{"compound": "Mg2InN(11-20) surface", "space_group": "R-3m, rhombohedral", "system": "4.8 Å thick film", "method": "DFT (r2SCAN)", "work function [eV]": 4.12}
{"compound": "Zr8N2O(0 1 0) surface", "space_group": "C2/m, monoclinic", "system": "7.6 Å thick film", "method": "DFT (LDA)", "work function [eV]": 2.66}
{"compound": "hcp Ni", "space_group": "P63/mmc", "system": "(10-11) surface, 5.6 Å film", "method": "DFT-PBEsol", "work function [eV]": 5.08, "expt.": "Ni (phase not stated): work function 5.15 eV (thermionic)"}
{"compound": "MoRh3Al2(1 1 0) surface", "space_group": "P4/mmm, tetragonal", "system": "4.0 Å thick film", "method": "vdW-DF-cx", "work function [eV]": 4.63}
{"compound": "Mg3PtAu2(1 1 0) surface", "space_group": "P4/mmm, tetragonal", "system": "9.0 Å thick film", "method": "WC", "work function [eV]": 3.84}
{"compound": "WFeIr2(1 0 0) surface", "space_group": "I4/mmm, tetragonal", "system": "7.7 Å thick film", "method": "DFT (r2SCAN)", "remark": "doubtful", "work function [eV]": 4.95}
{"compound": "Pd2Te(0 0 1) surface", "space_group": "I4/mmm, tetragonal", "system": "4.1 Å thick film", "method": "hybrid DFT (HSE06)", "work function [eV]": 4.42}
{"compound": "La2Zn3Al6", "space_group": "P-62m", "system": "(10-10) surface, 6.7 Å film", "method": "DFT-PBEsol", "work function [eV]": 3.74}
{"compound": "ZrSnSe4", "system": "Ga on the Sn site in a sheet, Ga doping level: 25%", "method": "DFT (r2SCAN)", "work function [eV]": 6.34}
{"compound": "CoGaGe", "system": "thin (110)-oriented layer, thickness: approx. 10 Å, indexing: ordered cell, substitution: Ni for outermost Co", "method": "MS1", "work function [eV]": 4.69}
{"compound": "ordered Hf0.75Zr0.25Se0.25Te1.75", "space_group": "Cm, monoclinic", "system": "2D sheet, 2-layer stack", "method": "r2SCAN+D3(BJ)", "work function [eV]": 4.86}
{"compound": "SrRuGe3(11-20) surface", "space_group": "P63/mmc, hexagonal", "system": "9.2 Å thick film", "method": "DFT (r2SCAN)", "work function [eV]": 4.08}
{"compound": "Ti2Cr(1 0 1) surface", "space_group": "I4/mmm, tetragonal", "system": "14.5 Å thick film", "method": "BLYP", "work function [eV]": 3.21}
{"compound": "TiRu5Si4", "space_group": "P4/mmm", "system": "(110) surface, 8.3 Å film", "method": "DFT-PBEsol", "work function [eV]": 4.86}
{"compound": "ZrTaSi(1 0 0) surface", "space_group": "P4/nmm, tetragonal", "system": "7.6 Å thick film", "method": "hybrid DFT (HSE06)", "work function [eV]": 4.06}
{"compound": "Sc6Ir5Pt(0 1 0) surface", "space_group": "Cmmm, orthorhombic", "system": "19.9 Å thick film", "method": "DFT (LDA)", "work function [eV]": 3.84}
{"compound": "Ca2Pd6Ge3(10-10) surface", "space_group": "P-62m, hexagonal", "system": "12.6 Å thick film", "method": "SOGGA", "work function [eV]": 3.59}
{"compound": "HfPdSb", "space_group": "Pnma", "system": "(010) surface, 4.4 Å film", "method": "BLYP", "work function [eV]": 3.75}
{"compound": "Y2Co2Ga(1 0 0) surface", "space_group": "Cmmm, orthorhombic", "system": "5.6 Å thick film", "method": "DFT (r2SCAN)", "remark": "doubtful", "work function [eV]": 3.52}
{"compound": "Ti2Mo3Si3", "space_group": "Ibam", "system": "(010) surface, 9.7 Å film", "method": "DFT (LDA)", "work function [eV]": 4.88}
{"compound": "Hf2MoIn(1 1 0) surface", "space_group": "P4/mmm, tetragonal", "system": "9.7 Å thick film", "method": "DFT-PBEsol", "work function [eV]": 4.54}
{"compound": "WCr8", "space_group": "I4/mmm", "system": "(110) surface, 6.1 Å film", "method": "DFT (r2SCAN)", "work function [eV]": 4.87}
{"compound": "Pd2AuIn2", "space_group": "P4/mbm", "system": "(100) surface, 7.4 Å film", "method": "v2-sregTM", "work function [eV]": 4.46}
{"compound": "LaGa3Al(1 0 0) surface", "space_group": "I4mm, tetragonal", "system": "11.2 Å thick film", "method": "DFT (LDA)", "work function [eV]": 3.98}